compound; case; method; remark; areal density of contacts from the film's Sc to the electrode's Mo [per nm²]; shortest length of contacts from the film's Sc to the electrode's Mo [Å]; mean length of contacts from the film's Sc to the electrode's Mo [Å]
a shorted capacitor of wurtzite Al0.67Sc0.33N (0001) between Mo(110) electrodes; 8 cation planes thick, ordered alloy with zigzag chains of the rarer cation, at -1% biaxial strain, bcc Mo strained to fit the film, abrupt single-domain model, at the interface that the polarization points toward; r2SCAN+rVV10; "not checked against measurements; the electrode is strained by up to 5.3%; the film reconstructed here"; 17.2; 2.72; 3.40